Calculated properties

compound; space group; system; theory; remark; result
RuNi4Al5; C2/m; (100) surface, 17.8 Å film; r²SCAN+rVV10; -; E_vac − E_F 4.45 eV
MgZrZn2; P4/mmm; (110) surface, 4.4 Å film; r2SCAN meta-GGA; -; "average nearest-neighbor distance 2.774 Å; height difference between the highest and lowest nuclei in the film 3.033 Å; min. internuclear distance 2.762 Å"
LaPt₆Ga₄; P-6m2; Li-on-Ga substitution (Li_Ga) (9-fold site), 1 in 12; DFT (PBEsol); -; density of states within about 0.4 eV of the Fermi energy 0.394 states/eV per atom
SrCa₈Sb₆; R-3; neutral Sb vacancy (V_Sb), 30-atom cell; r2SCAN meta-GGA; -; "total spin moment per cell 1 Bohr magnetons; largest local magnetic moment (spin contribution) 0.133 Bohr magnetons"
BaPtPdAl2; Cmme; (110) surface, 4.5 Å film; HISS; doubtful; density of states within about 0.2 eV of the Fermi energy 0.417 states/eV per atom
Ba₆PtAs₂; P-1; Pd-on-Pt substitution (Pd_Pt), 1 in 4; r²SCAN+rVV10; -; density of states within about 0.4 eV of the Fermi energy 0.647 states/eV per atom
SrInAlGe2; P3m1; -; r2SCAN meta-GGA; -; density of states within about 0.2 eV of the Fermi energy 0.073 states/eV per atom
V4AlSe8; F-43m; (001) surface, 5.0 Å film; DFT (PBEsol); -; largest local magnetic moment (spin contribution) 0.708 Bohr magnetons
FeRh₂Al₃; P4/mmm; neutral Fe vacancy (V_Fe), 24-atom cell; WC; -; density of states within about 0.4 eV of the Fermi energy 0.418 states/eV per atom
delafossite PdCoO₂; R-3m; Li-on-Co substitution (Li_Co), 1 in 7; DFT (PBEsol); doubtful; substitution energy E_sub -0.95 eV
TaNb5Ir2; P-4m2; Hf substituting for Nb (site 2 of 2), 1 in 20; PET-OMat-S (machine-learned potential); -; substitution energy E_sub -0.04 eV
ordered Hf₀.₅Zr₁.₅Au(110) surface; P4mm; 9.2 Å film; optB86b-vdW; -; density of states within about 0.2 eV of the Fermi energy 1.430 states/eV per atom
L11 PdAg; -; -; r2SCAN meta-GGA; -; density of states within about 0.4 eV of the Fermi energy 0.436 states/eV per atom
KLi₆TaO₆; R-3m; neutral K vacancy (V_K), 56-atom cell, from the pure elements; HSE06 hybrid DFT; doubtful: it includes the strain energy of another functional's geometry; E_f 3.95 eV
FeCo₄Ni₃B₄; Amm2; Ru-on-Co substitution (Ru_Co) (next to 4 B, 2 Co and 9 Ni), 1 in 12; BEEF-vdW; -; "density of states within about 0.4 eV of the Fermi energy 0.912 states/eV per atom; degree of spin polarisation around E_F -37.27 %; total spin moment per cell 17.84 Bohr magnetons; largest local magnetic moment (spin contribution) 2.291 Bohr magnetons"
monoclinic ferric arsenate(010) surface; -; 12.2 Å film; HISS; not the ground state; conduction band minimum below the vacuum level 4.75 eV